According to ωB97M-V/SMD//B3LYP-D4, the second transition state in the aqueous cleavage of the Si-N bond of Si(OSi(OH)3)(OH)2-NHSiH3 (a cluster model of nitride with silica on it) by OH⁻ with N(CH3)4⁺ (3 further explicit waters, etchant at 1 mol/L, its parts already together, associative path; at this point: H transfer) has a WBI of the Si–N bond to the leaving group of 0.50, an IAO charge on the central Si atom of 1.83 e and a q_IAO(leaving N) of -1.08 e.

According to ωB97M-V/SMD//B3LYP-D4, the first intermediate in the aqueous cleavage of the Si-N bond of SiF2-NH in the ring SiF2NH(SiH2NH) (a cluster model of silicon nitride) by water (helped by H3PO4) (3 further explicit waters, etchant at 1 mol/L, associative path; at this point: adduct) has a WBI of the Si–N bond to the leaving group of 0.68, an IAO charge on the central Si atom of 1.87 e, a q_IAO(leaving N) of -1.21 e and a WBI(Si–O, new bond) of 0.45.

At the ωB97M-V/SMD//B3LYP-D4 level, the first transition state for Si-N bond cleavage by HF with H3O⁺ in the SiCN cluster model Si(OH)3-NHSi(CH3)3 in water (3 further explicit waters, etchant at 1 mol/L, its parts already together, associative path; at this point: Si-F forms) shows a WBI of the Si–N bond to the leaving group of 0.54, an IAO charge on the central Si atom of 1.90 e, a q_IAO(leaving N) of -0.93 e and a Wiberg bond index of the forming Si–F bond of 0.17.

At the ωB97M-V/SMD//B3LYP-D4 level, the first intermediate along the Si–N bond-breaking pathway for Si(NHSiH3)2(NH2)-NH2 (SiN_x cluster model) + H3PO4 in water (3 further explicit waters, etchant at 1 mol/L, associative path; at this point: adduct) shows a WBI of the Si–N bond to the leaving group of 0.74, an IAO charge on the central Si atom of 1.71 e, a q_IAO(leaving N) of -1.00 e and a WBI(Si–O, new bond) of 0.46.

According to ωB97M-V/SMD//B3LYP-D4, the first saddle point on the pathway for aqueous-phase Si–N cleavage by H3PO4 in a Si(NH2)2(OH)–NHSiH3 cluster representing silicon nitride (6 further explicit waters, etchant at 1 mol/L, associative path; at this point: Si-O forms) has a WBI of the Si–N bond to the leaving group of 0.82, an IAO charge on the central Si atom of 1.80 e, a q_IAO(leaving N) of -1.18 e and a Wiberg bond index of the forming Si–O bond of 0.18.

According to ωB97M-V/SMD//B3LYP-D4, the fourth intermediate in the aqueous cleavage of the Si-N bond of SiF2-NH in the ring SiF2NH(SiH2NH)3 (a cluster model of silicon nitride) by water (helped by H3PO4) (3 further explicit waters, etchant at 1 mol/L, associative path; at this point: adduct) has a WBI of the Si–N bond to the leaving group of 0.50, an IAO charge on the central Si atom of 1.85 e and a q_IAO(leaving N) of -0.94 e.

At the ωB97M-V/SMD//B3LYP-D4 level, TS-1 of the aqueous Si–N bond cleavage of SiH(OH)2–NHSiH3 (cluster representing Si3N4) by OH⁻ with N(CH3)4⁺ (3 further explicit waters, etchant at 1 mol/L, its parts already together, associative path; at this point: Si-O forms) shows a WBI of the Si–N bond to the leaving group of 0.75, an IAO charge on the central Si atom of 1.60 e, a q_IAO(leaving N) of -1.20 e and a Wiberg bond index of the forming Si–O bond of 0.14.

At the ωB97M-V/SMD//B3LYP-D4 level, the second intermediate of the Si(OH)3–NHSi(NH2)3 cluster (modelling silicon nitride) during hydrolytic cleavage of its Si–N bond in water (3 further explicit waters, in pure water, associative path; at this point: adduct) shows a WBI of the Si–N bond to the leaving group of 0.35, an IAO charge on the central Si atom of 1.86 e and a q_IAO(leaving N) of -0.95 e.

According to ωB97M-V/SMD//B3LYP-D4, the fifth transition state in the aqueous cleavage of the Si-N bond of Si(NH2)3-N(SiH3)2 (a cluster model of silicon nitride) by water (helped by H3PO4) (3 further explicit waters, etchant at 1 mol/L, associative path; at this point: H transfer) has a WBI of the Si–N bond to the leaving group of 0.64.

At the ωB97M-V/SMD//B3LYP-D4 level, the third TS in the aqueous-phase cleavage of the Si-N bond of Si(CH3)(OH)2-NHSiH3 (a cluster model of SiCN) by HF2⁻ anion with NH4⁺ cation (3 further explicit waters, etchant at 1 mol/L, its parts already together, associative path; at this point: Si-N breaks) shows a WBI of the Si–N bond to the leaving group of 0.22, an IAO charge on the central Si atom of 1.83 e and a q_IAO(leaving N) of -0.98 e.

According to ωB97M-V/SMD//B3LYP-D4, the fourth intermediate in the aqueous cleavage of the Si-N bond of Si(OH)-NH at a corner of the cage Si4(NH)6, whose other corners bear H (a cluster model of silicon nitride) by H3PO4 (3 further explicit waters, etchant at 1 mol/L, associative path; at this point: adduct) has a WBI of the Si–N bond to the leaving group of 0.35, an IAO charge on the central Si atom of 1.78 e and a q_IAO(leaving N) of -0.96 e.

According to ωB97M-V/SMD//B3LYP-D4, the first intermediate in the aqueous cleavage of the Si-N bond of SiF3-NHSiH3 (a cluster model of silicon nitride) by acid hydrolysis with H3O⁺ (2 further explicit waters, etchant at 1 mol/L, associative path; at this point: adduct) has a WBI of the Si–N bond to the leaving group of 0.74, an IAO charge on the central Si atom of 2.00 e, a q_IAO(leaving N) of -1.17 e and a WBI(Si–O, new bond) of 0.37.

According to ωB97M-V/SMD//B3LYP-D4, the third transition state in the aqueous cleavage of the Si-N bond of SiCl(OH)2-NHSiH3 (a cluster model of nitride with leftover Cl) by HF with H3PO4 (3 further explicit waters, etchant at 1 mol/L, its parts already together, associative path; at this point: Si-F forms and 2 H transfers) has a WBI of the Si–N bond to the leaving group of 0.51, an IAO charge on the central Si atom of 1.72 e, a q_IAO(leaving N) of -0.94 e and a Wiberg bond index of the forming Si–F bond of 0.15.

According to ωB97M-V/SMD//B3LYP-D4, the second transition structure in the reaction where the HF2⁻ anion cleaves the Si–N bond of Si(NH2)3–NH2 (a molecular model of silicon nitride) in water (no further explicit waters, etchant at 1 mol/L, associative path; at this point: Si-N breaks) has a WBI of the Si–N bond to the leaving group of 0.14, an IAO charge on the central Si atom of 1.81 e and a q_IAO(leaving N) of -0.86 e.

According to ωB97M-V/SMD//B3LYP-D4, the fourth transition state in the aqueous cleavage of the Si-N bond of SiF3-NHSi(CH3)3 (a cluster model of SiCN) by water (helped by H3PO4) (3 further explicit waters, etchant at 1 mol/L, associative path; at this point: Si-O breaks and 2 H transfers) has a WBI of the Si–N bond to the leaving group of 0.49, an IAO charge on the central Si atom of 1.95 e and a q_IAO(leaving N) of -0.92 e.

At the ωB97M-V/SMD//B3LYP-D4 level, TS1 in water for F⁻ breaking the Si-N bond of the silicon nitride model cluster Si(OH)3-NHSiH3 (2 further explicit waters, etchant at 1 mol/L, associative path; at this point: Si-F forms) shows a WBI of the Si–N bond to the leaving group of 0.76, an IAO charge on the central Si atom of 1.87 e, a q_IAO(leaving N) of -1.20 e and a Wiberg bond index of the forming Si–F bond of 0.19.

At the ωB97M-V/SMD//B3LYP-D4 level, the third transition state in the aqueous cleavage of the Si-N bond of SiF3-NHSiH3 (a cluster model of silicon nitride) by OH⁻ (4 further explicit waters, etchant at 1 mol/L, associative path; at this point: H transfer) shows a WBI of the Si–N bond to the leaving group of 0.41, an IAO charge on the central Si atom of 1.96 e and a q_IAO(leaving N) of -0.96 e.

At the ωB97M-V/SMD//B3LYP-D4 level, TS4 for the aqueous cleavage of the Si-N bond in the Si(NH2)2(OH)-NHSiH3 cluster model of silicon nitride by H3PO4 (4 further explicit waters, etchant at 1 mol/L, associative path; at this point: H transfer) shows a WBI of the Si–N bond to the leaving group of 0.64, an IAO charge on the central Si atom of 1.75 e and a q_IAO(leaving N) of -1.16 e.

According to ωB97M-V/SMD//B3LYP-D4, the third intermediate in the aqueous cleavage of the Si-N bond of SiF3-NHCH3 (a cluster model of SiCN) by water (helped by H3PO4) (3 further explicit waters, etchant at 1 mol/L, associative path; at this point: adduct) has a WBI of the Si–N bond to the leaving group of 0.47, an IAO charge on the central Si atom of 1.94 e and a q_IAO(leaving N) of -0.62 e.

According to ωB97M-V/SMD//B3LYP-D4, the third transition state in the aqueous cleavage of the Si-N bond of Si(NH2)F2-NHSiH3 (a cluster model of silicon nitride) by F⁻ with NH4⁺ (3 further explicit waters, etchant at 1 mol/L, its parts already together, associative path; at this point: Si-O forms and H transfer) has a WBI of the Si–N bond to the leaving group of 0.77, an IAO charge on the central Si atom of 1.93 e, a q_IAO(leaving N) of -1.18 e and a Wiberg bond index of the forming Si–O bond of 0.09.

At the ωB97M-V/SMD//B3LYP-D4 level, the second transition structure for hydrolytic Si-N bond cleavage by aqueous H3O⁺ in the SiF3-NHSiH3 cluster model of silicon nitride (no further explicit waters, etchant at 1 mol/L, associative path; at this point: Si-N breaks and H transfer) shows a WBI of the Si–N bond to the leaving group of 0.09, an IAO charge on the central Si atom of 2.18 e and a q_IAO(leaving N) of -1.02 e.